Crystal  Space group  Case  Theory  Electronic density of states near the Fermi level (within about 0.4 eV) [states/eV per atom]
Mg5ZnIn2  C2/m  neutral antisite zinc on the magnesium sublattice (ZnMg) (next to 8 Mg and 4 Zn), cell size N_atoms = 32  r²SCAN+rVV10  0.353